Computed values

Formula  Space group  Method  Remark  Mean electron effective mass [m_e]
La8O4Se3S5  P1  PBEsol+D3(BJ)  doubtful  1.35